DFT results

| Formula | Case | Functional | Remark | ¹⁷O quadrupolar coupling constant C_Q [MHz] |
|---|---|---|---|---|
| InGaZnO₄ (amorphous, quench rate = 270 K/ps) | O atom (bonded to 1 In, 2 Ga and 1 Zn; to 1 In, 1 Ga and 1 Zn without the defect; 3.07 Å from the defect) at an O vacancy (charge +2; the missing O was bonded to 1 In, 1 Ga and 2 Zn; nearest metals Zn at 1.6 Å, In at 2.3 Å, Zn at 2.3 Å, Ga at 2.7 Å and In at 3.4 Å) | LAK on r2SCAN geometries | such values missed their lab check; a learned potential made the glass | 3.18 |